First-principles data

formula; space group; system; method; remark; result
orthorhombic CaCl2; No. 58; Y replacing Ca (Y_{Ca}), 1 in 8; PBEsol; -; "net spin moment of the cell 1 μB; largest spin moment on one atom 0.362 μB"
IrTaO4; No. 12; neutral Ir on the Ta site (Ir_{Ta}), 48-atom cell; LDA; doubtful: the moment doesn't fit the electron count, so bands are partly filled on this k-mesh; "net spin moment of the cell 0.654 μB; largest spin moment on one atom 0.210 μB"
β-Al2TiO5; Cmcm; Fe substituting for Ti, 1 in 6; r2SCAN+rVV10; -; "net spin moment of the cell 4 μB; largest spin moment on one atom 3.168 μB"
chalcopyrite GaAgS2; -; Pb replacing Ga (Pb_{Ga}), 1 in 16; PBEsol; doubtful: the moment doesn't fit the electron count, so bands are partly filled on this k-mesh; "net spin moment of the cell 0.745 μB; largest spin moment on one atom 0.094 μB"
Al5GaN5P; No. 8; neutral Al vacancy (V_{Al}) (site 2 of 5), 36-atom cell; PBEsol; -; "net spin moment of the cell 0.999 μB; largest spin moment on one atom 0.193 μB"
FeTiTe; No. 216; Cl replacing Te (Cl_{Te}), 1 in 16; SCAN+rVV10; -; "net spin moment of the cell 1 μB; largest spin moment on one atom 0.118 μB"
low cristobalite (SiO2); -; Fe replacing Si (Fe_{Si}), 12.5% Fe; r²SCAN; -; "net spin moment of the cell 4 μB; largest spin moment on one atom 3.084 μB"
NbKO3; No. 38; N replacing O (N_{O}) (5-fold site), 1 in 24; r²SCAN; -; "net spin moment of the cell 1 μB; largest spin moment on one atom 0.672 μB"
NbTaO5; No. 5; N replacing O (N_{O}) (site 2 of 6), 10% N; TASK; -; "net spin moment of the cell 0.996 μB; largest spin moment on one atom 0.624 μB"
CdMgSSe; No. 26; P replacing S (P_{S}), 1 in 8; r²SCAN; -; "net spin moment of the cell 1 μB; largest spin moment on one atom 0.451 μB"
Fe3Ti2Zr; No. 123; Co replacing Fe (Co_{Fe}) (next to 6 Fe, 4 Ti and 4 Zr), 1 in 12; PBEsol; doubtful; net spin moment of the cell 0.891 μB
TiBaAs2O8; No. 12; neutral Ti on the As site (Ti_{As}), 36-atom cell; PBEsol; -; "net spin moment of the cell 0.980 μB; largest spin moment on one atom 0.105 μB"